Simulation summary

Calculations on CoGaRuTa (F-43m) (-2% (111) biaxial strain) with PET-OMat-S (machine-learned potential) yield a strain energy of 13.35 meV per atom and a mean in-plane normal stress in the tension-positive convention of -7.706 GPa.
With r2SCAN, we obtain for tetragonal scheelite BiO$_4$V a conduction-band effective mass of 1.12 m_e.
Calculations on PbTe (P6$_3$/mmc) (uniaxial strain ε = +2% along [0001]) with PBEsol yield a strain energy of 1.886 meV per atom and an applied uniaxial stress (σ > 0 for tension) of 0.913 GPa.
With PBEsol, we obtain for InNY$_3$ (Pm-3m) (remark: without LO-TO splitting) a maximum zone-center phonon frequency (no LO-TO splitting) of 419 cm-1.
With PBEsol+SOC, we obtain for CuO$_7$S$_2$ (P-1) (pressure: 9 GPa) a largest on-site spin moment of 0.672 Bohr magnetons and a maximum magnitude of the site-projected orbital moment of 0.082 Bohr magnetons.
Calculations on BeNa$_2$P$_2$Sn (P3m1) (cell parameters taken from Na$_2$BeGeP$_2$) with PBEsol yield a Voigt–Reuss–Hill shear modulus of 27.79 GPa, a Hill Young's modulus E$_H$ of 71.95 GPa, a single-crystal elastic constant C11 of 152.9 GPa, a single-crystal elastic constant C12 of 44.22 GPa and a single-crystal elastic constant C13 of 22.60 GPa.
Calculations on Ca$_2$N$_4$SrTe (Pmn2$_1$) with r2SCAN yield a strong-absorption edge at α = 10 × 10⁴ cm⁻¹ of 3.476 eV, a 589 nm reflectivity of 16.20 %, an imaginary refractive index (589 nm) of 0.000, a refractive index n (λ = 193 nm) of 2.030 and an imaginary refractive index (193 nm) of 1.337.
With PBEsol, we obtain for Cl$_3$Li$_3$MoO$_3$ (R3) a ΔE$_f$ of -1.83 eV atom⁻¹.
With PBEsol, we obtain for Al$_2$LaO$_6$Sc (P4/mmm) (pressure: 9 GPa) a conduction-band effective mass of 0.70 m_e.
With r2SCAN, we obtain for Ta3Nb7 (C2/m) (+1% biaxial strain in the (010) plane) a D(E) averaged from about 0.2 eV below to about 0.2 eV above E$_F$ of 1.374 states/eV per atom, a strain energy of 2.282 meV per atom and a mean in-plane normal stress in the tension-positive convention of 1.855 GPa.
With mBEEF, we obtain for BaCaTa2O6 (P4/mmm, #123) a ΔE$_f$ of -3.02 eV atom⁻¹.
With HSE06, we obtain for BiHInNa (P6$_3$mc) a calculated electronic band gap of 0.53 eV.
With EAM (force field), we obtain for AgNiPt$_2$Ti$_8$ (P2/m) an average volume per atom of 16.6 Å3/atom.
Calculations on V10Ru (C2/m) (-1% biaxial strain in the (001) plane) with HSE06 yield a D(E) averaged from about 0.4 eV below to about 0.4 eV above E$_F$ of 0.892 states/eV per atom, a strain energy of 1.351 meV per atom and a mean in-plane normal stress in the tension-positive convention of -1.663 GPa.
With PBEsol, we obtain for AgAsNP (C2) (C2 site ordering, fraction of unlike pairs = 50%) a ΔE$_f$ of 0.15 eV atom⁻¹.
With PBEsol, we obtain for As$_2$Ba$_2$Cd (Ibam) (sheared by +3% between the [001] and [010] axes) a strain energy of 1.233 meV per atom and a shearing stress (τ) of 0.414 GPa.